DFT results

PBE run on Er4Mn3Sn8 (Pmm2) finished: formation energy per atom = -0.21 eV/atom
revPBE+D3(BJ) run on Al2TeSe (R3m) finished: mh* (harmonic average over directions) = 0.309 m_0
HSE06 run on Cr3CoS4Br4, 2D sheet, uniaxial ε = -1.2% along the shortest lattice translation finished: max. atomic spin moment ms = 3.000 Bohr magnetons
PBE0 run on WMo3O12 (Pm), under biaxial strain of +1.5% in the (001) plane finished: calculated direct band gap = 4.561 eV
PBE run on Ag3Cu3Sn2 (Pmm2) finished: DOS within ~0.2 eV of EF = 0.272 states/eV per atom
r2SCAN run on Cd3Zn2S3Se2 (Cm) finished: mean atomic volume = 24.2 Å3/atom
HSE06@PBE run on Pb4Sn3Te7 (C2/m), +3% [100] uniaxial strain (remark: doubtful: the step to a band edge, which was taken from another method's bands, may not hold here) finished: calculated direct band gap = 0.614 eV
MACE-MPA-0 (machine-learned potential) run on MnCoIn (F-43m) finished: minimum optical phonon frequency ω_min at the Γ point (imaginary modes negative) = 117.1 cm⁻¹